Crystal & Space group & Functional & ΔH$_{f}$ [eV/atom] \\
\hline
monoclinic Ti$_{2}$Bi$_{5}$Se$_{12}$ & C2/m, #12 & PBEsol & -0.51 \\
Ge2SSe2Te & P3m1 & LDA & -0.15 \\
Ta3Mo3Pt2 & R32 & SG4 & -0.32 \\
SrSnF6 & R-3m & PBEsol & -3.05 \\
orthorhombic Mg$_{2}$OS & Pmmn, #59 & r²SCAN+rVV10 & -2.35 \\
trigonal TaTi$_{2}$SiC$_{4}$ & P3m1, #156 & PBEsol & -0.08 \\
rhombohedral Na$_{2}$Li$_{2}$SrP$_{2}$ & R$\bar{3}$m, #166 & PBEsol & -0.69 \\
monoclinic InGa$_{2}$SbAs$_{2}$ & Cm, #8 & PET-OMAD-S (machine-learned potential) & -0.20 \\